Calculated properties

[r²SCAN] beta-Si3N4 (P63/m), B on Si's site next to interstitial H, in its lowest form at each charge (remark: the pair may not be bound; not checked against measurements): (0/2−) CTL above the VBM = 3.40 eV, pressure coefficient of ε(0/-2) − EV = 4 meV/GPa, pressure dependence of the (0/-2) level depth below EC, d(EC − ET)/dP = 11 meV/GPa
[r2SCAN with semicore states] amorphous In-Ga mixed oxide with a molar In-to-Ga ratio of 3:1, O atom (bonded to 3 In and 1 Ga at 1.81 to 2.52 Å), sample 2, generated by quenching, no defect introduced (remark: such values missed their lab check; a learned potential made the glass): C_Q (e²qQ/h) of ¹⁷O = -3.04 MHz
[scalar-relativistic r2SCAN] isolated Si⁰–W⁰ atom pair, lowest-energy state found, separate α and β spatial orbitals: spin-squared expectation value ⟨S²⟩ at 0.25 Å = 0.00, spin-squared expectation value ⟨S²⟩ at 0.3 Å = 0.00, spin-squared expectation value ⟨S²⟩ at 0.35 Å = 0.00, spin-squared expectation value ⟨S²⟩ at 0.4 Å = 0.00, spin-squared expectation value ⟨S²⟩ at 0.45 Å = 0.62, spin-squared expectation value ⟨S²⟩ at 0.5 Å = 0.00
[rev-vdW-DF2] adlayer of RhCp on Rh(211), supercell area of 1.07 nm² (remark: not checked against measurements; at best metastable in rev-vdW-DF2; a forced packing, past saturation): E_form per adsorbate (mean, 4.7 nm⁻², reference states Rh(s), CH4(g), H2(g)) = 5.44 eV
[PBE0-D3(BJ)//ωB97X-D3(BJ)] SiH2Si⁻ + H dissociation channel of electron attachment to an isolated Si2H3 molecule, parent molecule: disilenyl radical (remark: not checked against measurements): thermodynamic threshold (T = 0 K) = 0.90 eV
[LAK ΔSCF on r2SCAN geometries] monoclinic HfO2(010) between W(110) electrodes, Hf atom (bonded to 5 O at 2.03 to 2.49 Å and 1 W at 3.23 Å; 2.7 Å into the monoclinic HfO2(010) from the electrode's outer plane) in a stack (remark: atoms' shifts narrowly missed their lab check; one small model of the interface; a final state screened by an electron from the metal, up to 1 eV under the poorly screened one; the oxide's binding energies are probably too high): Hf 4f BE shift vs. HfF4(g) (solid from EF, gas from E_vac) = -9.13 eV
[r2SCAN+rVV10] Si0.5Ge0.5(100)-(2×1), one H per dimer atom, with 2.4 HF nm⁻² adsorbed, 1.23 nm² supercell (remark: a rebuilt layer, which a real surface needn't reach; from a provisional projection; one random arrangement of the alloy): average ICOHP of the F-Si bonds for added F coordinated to 1 Si = -8.67 eV, ICOBI bond index of the F–Si bonds, averaged over added F with Si coordination number 1 = 0.68
[r²SCAN] amorphous phase of InGaZnO4 (270 K/ps quench), O atom (bonded to 3 In and 1 Zn at 1.87 to 2.23 Å), sample 2, generated by quenching, no defect introduced (remark: such values missed their lab check; a learned potential made the glass): C_Q (e²qQ/h) of ¹⁷O = 2.04 MHz, EFG asymmetry parameter η = 0.31
[PBEsol on rescaled r2SCAN geometries] TaN (P-6m2, no. 187), unsupported (0001) film with a thickness of 1.01 nm, made, 7-atomic-layer slab with two Ta-terminated surfaces (remark: functionals differ widely on its moments): largest local magnetic moment on any atom = 0.00 Bohr magnetons
[PBE0-D3(BJ)//ωB97X-D3(BJ)] gas-phase dissociative electron attachment e⁻ + TaEtCl4 → TaEtCl3 + Cl⁻ (remark: not checked against measurements): thermodynamic threshold (T = 0 K) = 0.34 eV
[r²SCAN] Al atom dissolved interstitially in amorphous HfSiO4, EF at midgap (remark: not checked against measurements; a learned potential made the glass): most stable charge state = 3 e
[r²SCAN] NiAl (Pm-3m, no. 221), unsupported (100) film with a thickness of 1.29 nm, made, 9 atomic planes, Al termination on each side, ordered F adsorption on the top surface at 6.1 atoms nm⁻² (remark: not checked against measurements): surface binding energy per adsorbed F atom with respect to ½ F2 (negative if favourable, not ZPE-corrected) = -4.87 eV
[HSE06 on r2SCAN geometries] amorphous In-Ga-Zn oxide (In:Ga:Zn = 1:2:1), Ga atom (neighbours O at 1.94, 1.96, 2.00, 2.03, 2.07 and 2.12 Å; nearest metal Zn at 2.99 Å; 3.47 Å from the defect) at interstitial H (charge 0; as H on metal; nearest metals Zn at 1.7 Å, Zn at 2.6 Å, Ga at 2.9 Å, Ga at 3.2 Å and Zn at 3.3 Å) (remark: a learned potential made the glass; the structure isn't a minimum in HSE06; this method's Ga and In couplings were 30 to 70% too small in two measured radicals; the isotropic part lacks core polarization; this form is never the stable one in HSE06): ⁶⁹Ga isotropic hyperfine coupling constant = -24.6 MHz, smallest-magnitude principal component of the ⁶⁹Ga HFC tensor = -22.7 MHz, principal value of A(⁶⁹Ga) with the second-largest magnitude = -25.3 MHz, principal ⁶⁹Ga HFCC (largest in magnitude) = -25.8 MHz
[rev-vdW-DF2//r2SCAN+rVV10] amorphous SiO2 with 4.1 OH per nm², reaction FC6H4NH2 → C6H5FN* + H* (by N-H scission, opening one of the surface's Si-O bonds), 1.45 nm² cell (remark: not checked against measurements; one patch of a glass that a learned potential made; the slab has a lower form): E(adsorbed products) − E(separated reactants), with the surface annealed = -0.31 eV
[ωB97M-V//ωB97X-D3(BJ)] loss of H⁻ from gaseous FeH⁻ leaving a neutral Fe atom (remark: not checked against measurements): reaction energy for dissociation at 0 K = 1.99 eV
[BEEF-vdW on rescaled rev-vdW-DF2 geometries] N in place of one Co atom in the top plane of the ferromagnetic Co(0001) surface, optimized geometry has N off its nominal site (remark: the same calculation in rev-vdW-DF2 missed its lab check on pure metals; metastable, as the impurity lies lower away from the site): substitution energy of N for Co (N referenced to gas-phase NH3 minus 3/2 H2, Co to ferromagnetic bulk Co) = 2.13 eV, E_seg (vs. equivalent site 4.0 Å deep, negative when this site is preferred) = -0.88 eV
[rev-vdW-DF2] RuO4 adsorbed on the Ru(10-11) surface (remark: this method missed its lab check; some starts fell apart, so it may be short-lived): surface binding energy of the adsorbate, Eb (negative if bound) = -6.20 eV, E_f [reference phases: Ru(s), H2O(g), H2(g)] = 0.21 eV
[r2SCAN+rVV10] clean (100) surface of TiN, reaction [C5H7O2]* + MoOF4 → F* + [C5H7O2]MoOF3* at a full inhibitor layer of acetylacetone (enol) (bound by Hacac → C5H7O2* + ½ H2; 3.4 per nm²), surface cell area 1.78 nm² (remark: not checked against measurements): ΔE‡ relative to the separated reactants = -0.39 eV, energy change of reaction from isolated reactants to adsorbed products = -1.20 eV
[PBEsol on rescaled r2SCAN geometries] Ir (Fm-3m), interstitial O, under 1 bar of O2, if no compound forms (remark: the same calculation in r2SCAN missed its lab check on heats of solution): log₁₀ ceq (dissolved O atoms per host atom, T = 100 °C) = -37.6, log₁₀ ceq (dissolved O atoms per host atom, T = 400 °C) = -23.0, log₁₀ ceq (dissolved O atoms per host atom, T = 800 °C) = -16.2
[r2SCAN+rVV10] clean InAs(110), reaction Ga (adatom) + In (top layer) → Ga (top layer) + In (adatom) (an adatom's exchange into the top layer), 1.57 nm² cell (remark: not checked against measurements): reaction barrier = 0.90 eV, barrier for the reverse reaction = 1.25 eV
[r2SCAN+rVV10] C2/m β-Ga2O3 as a free-standing (100) film of 6 cation layers, indexed on a 12.2 × 3.0 × 5.8 Å cell, 2×1 cell, with 1 × (3 O replaced by 2 N) on each face per 35 Å² cell (remark: not checked against measurements): surface stress fxx (x along the 6.08 Å cell edge, tensile > 0) = 0.60 N/m, transverse surface stress (90° to the 6.08 Å cell axis, tensile > 0) = -2.46 N/m, magnitude of the shear component of the surface stress along the 6.08 Å axis = 0.00 N/m
[r2SCAN+rVV10] perovskite-phase SrHfO3 with Al occupying 1 of the Hf sites and F occupying 1 of the O sites in 8 formula units, relaxed to zero stress, lowest-energy configuration sampled, SG P1 (remark: not checked against measurements): O character of the VBM = 0.96, Hf-projected weight of the conduction band edge = 0.81, Sr-projected weight of the conduction band edge = 0.12, O-projected weight of the conduction band edge = 0.07
[r2SCAN+rVV10] a free-standing (101) film of 6 cation layers cut from rutile (P42/mnm) SnO2, with 1 HCl taken up on each face per 27 Å² cell (remark: not checked against measurements): (d_1,2 − d_bulk)/d_bulk for cation planes numbered from the surface (mean over both sides of the slab) = -0.6 %, (d_2,3 − d_bulk)/d_bulk for cation planes numbered from the surface (mean over both sides of the slab) = 0.2 %, (d_3,4 − d_bulk)/d_bulk for cation planes numbered from the surface (mean over both sides of the slab) = -0.1 %
[ωB97M-V//ωB97X-D3(BJ)] product complex of the gas-phase protolysis Ir(MeCp)(chd) + HI → Ir(chd)I + MeCpH, singlet; MeCpH: 1-methylcyclopentadiene, chd: 1,3-cyclohexadiene (remark: not checked against measurements): enthalpy relative to the separated reactants at 298 K = -56.0 kJ mol⁻¹